According to PBEsol+DMFT, W5MoN6 (P3m1) has a largest persistent d-electron local moment in the paramagnet of 0.128 μB, a highest instantaneous on-site magnetic moment of the d electrons of 1.750 μB and a ratio of the quasiparticle effective mass to the band mass of 1.020.

At the PBEsol+DMFT level, Ru4Zn2GaGe (P4/mmm) shows a largest persistent d-electron local moment in the paramagnet of 0.218 μB, a highest instantaneous on-site magnetic moment of the d electrons of 1.459 μB and a ratio of the quasiparticle effective mass to the band mass of 1.278.

According to PBEsol+DMFT, MnSnS4 (P2/m) (+3% shear strain between [010] and [001]) has a largest persistent d-electron local moment in the paramagnet of 3.104 μB and a highest instantaneous on-site magnetic moment of the d electrons of 3.343 μB.

According to PBEsol+DMFT, SnMoO4 (I4_1md) (remark: not the ground state) has a largest persistent d-electron local moment in the paramagnet of 1.750 μB and a highest instantaneous on-site magnetic moment of the d electrons of 2.159 μB.

According to PBEsol+DMFT, ordered Ta0.5Nb0.5W0.5Mo0.5 (F-43m) has a largest persistent d-electron local moment in the paramagnet of 0.085 μB, a highest instantaneous on-site magnetic moment of the d electrons of 1.740 μB and a ratio of the quasiparticle effective mass to the band mass of 1.046.

According to PBEsol+DMFT, gamma-MoC (-1% biaxial strain in the (0001) plane) has a largest persistent d-electron local moment in the paramagnet of 0.065 μB, a highest instantaneous on-site magnetic moment of the d electrons of 1.702 μB and a ratio of the quasiparticle effective mass to the band mass of 1.059.

According to PBEsol+DMFT, TaRuAl (I4mm) has a largest persistent d-electron local moment in the paramagnet of 0.030 μB, a highest instantaneous on-site magnetic moment of the d electrons of 1.462 μB and a ratio of the quasiparticle effective mass to the band mass of 1.065.

According to PBEsol+DMFT, BaPtNiAs2 (I-4m2) has a largest persistent d-electron local moment in the paramagnet of 0.130 μB, a highest instantaneous on-site magnetic moment of the d electrons of 1.002 μB and a ratio of the quasiparticle effective mass to the band mass of 1.221.